Calculated properties

r2SCAN+rVV10//rev-vdW-DF2 predicts that NiCl2* → NiCl* + Cl* on Al-precovered Al/Ni-terminated NiAl(110) (12.8 Al/nm²) (supercell area of 0.94 nm²) (remark: this method puts whole depositions too far uphill; it may split as it lands; the surface itself rearranges) has an energy change of the surface reaction, each species adsorbed on its own of 0.23 eV.
optB88-vdW//rev-vdW-DF2 predicts that the elementary step SiI3OCH(CH2N(CH3)2)(CH3)* → I* + SiI2OCH(CH2N(CH3)2)(CH3)* on Ni/Si-terminated NiSi(010), axis setting b < a < c (remark: not checked against measurements; the surface itself rearranges) has an energy change of the surface reaction, each species adsorbed on its own of -1.59 eV.
r2SCAN+rVV10 gives the ligand transfer O* + MoF6 → O-MoF5* + F*, which hands F to a top Al atom (originally bonded to 3 O) on bare amorphous Al2O3 (1.11 nm² cell) (remark: not checked against measurements; a halogen has also taken the site of a surface O; one patch of a glass that a learned potential made) an energy change of reaction from isolated reactants to product, best site found of -2.72 eV.
r2SCAN+rVV10//rev-vdW-DF2 gives the surface reaction CH3CCHC(CH3)O* → CH3CCHCCH3* + O* over θ-CuAl2(101) (Al/Cu termination) (remark: not checked against measurements; the surface itself rearranges) an energy change of the surface reaction, each species adsorbed on its own of -0.87 eV.
RPBE//rev-vdW-DF2 gives SiBr2I* dissociation into SiBr2* + I* on ScSi(010) (Sc/Si termination, c < a < b setting) (remark: not checked against measurements) an energy change of the surface reaction, each species adsorbed on its own of -1.28 eV.
r2SCAN+rVV10//rev-vdW-DF2 predicts that the step CH3CH2I* → C2H5* + I* on COD-precovered Ru(0001) (1.3 COD/nm²) (1.59 nm² cell, cod: 1,5-cyclooctadiene) (remark: not checked against measurements) has an energy change of the surface reaction, each species adsorbed on its own of -1.78 eV.
rev-vdW-DF2 on r2SCAN+rVV10 geometries predicts that the reaction Si-O + H2 → Si-H + H-O of one molecule with one Si-O bond in amorphous La2Si2O7 network (local environment of one typical 1.63 Å bond: 4 O around the attacked Si, 1 Si and 2 La around the leaving O, whose remaining bonds make 103° and 134° with that bond) (remark: the same calculation in r2SCAN+rVV10 missed its lab check on reaction energies; a learned potential made the glass; other bonds change too; the search is unsure in glasses with a metal) has a ΔrE relative to the infinitely separated molecule and glass, negative if exoergic of 2.10 eV.
rev-vdW-DF2 predicts that the reaction SiF2N(CH3)2* → SiFN(CH3)2* + F* on Si/Ti-terminated C54-TiSi2(131) (axes a < b < c) (remark: not checked against measurements) has an energy change of the surface reaction, each species adsorbed on its own of -0.44 eV.
RPBE//rev-vdW-DF2 gives CH3OH* dissociation to CH3O* + H* on (CH3)3CN/Mo(321) with 3.0 (CH3)3CN species/nm² (supercell area of 1.67 nm²) (remark: not checked against measurements; the layer has a lower arrangement that the search missed; the search may have missed a lower arrangement of the layer) an energy change of the surface reaction, each species adsorbed on its own of -1.58 eV.
r2SCAN+rVV10 predicts that the reaction La-O + CH3OH → La-OCH3 + H-O of one molecule with one La-O bond in amorphous LaAlO3 network (one reaction site selected for a low transition state, bond length 2.45 Å, 7 O on the attacked La, 1 Al and 2 La on the leaving O, angles to that bond at O of 96° and 122°) (remark: this method missed its lab check on reaction energies; a learned potential made the glass; other bonds change too; the search is unsure in glasses with a metal; the molecule falls apart with no barrier; the attacked bond doesn't fully break; includes a lasting rearrangement of the glass) has a ΔrE relative to the infinitely separated molecule and glass, negative if exoergic of -0.21 eV.
r2SCAN+rVV10//rev-vdW-DF2 predicts that the reaction CH3OH* → CH3* + OH* on Ir(111) precovered with 1.9 acac per nm² (1.61 nm² cell, acac: acetylacetonate) (remark: not checked against measurements) has an energy change of the surface reaction, each species adsorbed on its own of -0.13 eV.
RPBE//r2SCAN+rVV10 gives the reaction O-AlMe(OiPr)* + OH → O-Al(OiPr)(CH2)* + H2O (hydrogen abstraction by a radical; following O-H* + AlMe2(OiPr) → O-AlMe(OiPr)* + CH4; the grafted Al is bonded to one O and one OH of the surface) on (101) surface of α-cristobalite SiO2 with 4.9 Q³ silanols per nm² (cell area 1.63 nm²) (remark: not checked against measurements) an energy of the separated products relative to the separated reactants of -0.82 eV, a reaction energy ΔE from non-interacting reactants to adsorbed products, desorption not included of -1.30 eV and a desorption energy of the gas-phase product of 0.47 eV.
rev-vdW-DF2 predicts that the reaction AlH(acac)* → AlH* + acac* on Al/Cu-terminated η2-CuAl(001) (axes b < c < a) (acac: acetylacetonate) (remark: this method puts whole depositions too far uphill) has an energy change of the surface reaction, each species adsorbed on its own of 0.89 eV.
rev-vdW-DF2//r2SCAN+rVV10 gives the reaction O-H* + O-Sn(tBu)(NMe2)2* → (O)2Sn(tBu)(NMe2)* + HNMe2 (later ligand exchange; following O-H* + Sn(tBu)(NMe2)3 → O-Sn(tBu)(NMe2)2* + HNMe2; the grafted Sn is bonded to one O of the surface) on hydroxylated rutile-phase SnO2(110) bearing 4.7 terminal and 4.7 bridging OH groups per nm² (1.29 nm² supercell) (remark: not checked against measurements; sensitive to the slab's thickness) a net reaction energy to the desorbed, separated products of 0.34 eV, a ΔEr at the best site identified, products at infinite separation of 0.12 eV, a ΔEr to the adsorbed product state, prior to desorption of -0.40 eV and a desorption energy of the gaseous product of 0.74 eV.
optB88-vdW//rev-vdW-DF2 gives the reaction Mo(HN(CH3)2)(N(CH3)2)3(NH2)* → Mo(N(CH3)2)3(NH2)* + HN(CH3)2* on Mo/N-terminated β-Mo2N(001) (remark: this method puts whole depositions too far uphill) an energy change of the surface reaction, each species adsorbed on its own of -1.15 eV.
optB88-vdW//rev-vdW-DF2 predicts that the Langmuir–Hinshelwood step cyclo[CCHCH2CHCCHCH2CH](a) + O(a) → cyclo[CCCH2CHCCHCH2CH](a) + OH(a) over Pt(111) (remark: not checked against measurements) has an energy change of the surface reaction, each species adsorbed on its own of 0.29 eV.